Crystal & Symmetry & System & Theory & Result \\
\hline
La7BaAs6S2 & Pmmm, no. 47 & - & r2SCAN+rVV10 & energy of formation -1.99 eV per atom \\
SnK2CsBS5 & C2/c, no. 15 & - & r2SCAN+rVV10 & calculated least direct gap 2.24 eV \\
(001) OsRhSbTeS2 surface & P21, no. 4 & - & r2SCAN+rVV10 & ionization potential 4.96 eV \\
TiTaFeCoAs2 & P21/m & - & r²SCAN & net moment 0.00 μB per atom \\
ZrHf3Si4O16 & P-4m2, no. 115 & - & r²SCAN & shear modulus 112 GPa; Young's modulus 291 GPa \\
CdRbSF & P63mc, no. 186 & - & r2SCAN+rVV10 & density 4.17 g/cm³; energy above competing phases 36 meV/atom; cohesive energy 3.35 eV/atom \\
Pb2PdCa & Cmcm, no. 63 & - & r²SCAN & density 9.23 g/cm³; energy above competing phases -11 meV/atom; cohesive energy 3.51 eV/atom; states at Fermi level 0.37 per eV per atom \\
(310) GeVO4 surface & I41md, no. 109 & - & r2SCAN+U & surface energy 1.10 J/m² \\
In4Hf9N6 & P-3m1 & - & r²SCAN & density 12.09 g/cm³; energy above competing phases 36 meV/atom; cohesive energy 6.32 eV/atom; states at Fermi level 0.38 per eV per atom \\
Ti3Zn4O10 & C2/c, no. 15 & - & HSE & calculated least direct gap 4.02 eV; density 5.01 g/cm³; energy above competing phases 24 meV/atom \\
PuCaO4 & R-3m, no. 166 & ion: H, by: interstitial, directions: 1 & PBEsol (on a learned potential's structures, which DFT didn't relax again where its forces were small, with any size correction from that potential's own relaxations) & migration barrier for interstitial H along the easiest path 0.13 eV \\
Rb3Ag2H4I4F5 & P-42m & (101) surface & r²SCAN & surface energy 0.15 J/m² \\